formula	symmetry	case	method	result
Cu2GaAlO4	R-3m	N on O's site	r2SCAN, against HSE06's band edges	dopant acceptor ionization energy EA − EV 0.61 eV; trap depth of the deepest defect level, relative to the nearest band edge 0.61 eV
CuTi8Sn7F48	#123	-	DFT-r2SCAN	ΔHf -3.12 eV atom⁻¹
Mg8Hg23BPS31	#8	-	HSEsol	theoretical bandgap 1.20 eV
Mg2CdS3	#156	-	DFT-r2SCAN	net spin moment 0.00 Bohr magnetons per atom
Zn2InNbN4	Pm	-	r2SCAN+rVV10	B0 168 GPa
NaFePt2	#62	-	DFT-r2SCAN	ΔHf -0.10 eV atom⁻¹
Mn3Al2B	#213	-	DFT-r2SCAN	largest local moment 2.58 μ_B; saturation magnetization 1.25 T; absolute spin polarisation at the Fermi level 10 %; energy change from FM to the most stable non-FM ordering 6 meV per magnetic atom
Na2Ba2HgPo2Te	#166	-	G0W0 with spin-orbit coupling	theoretical bandgap 1.80 eV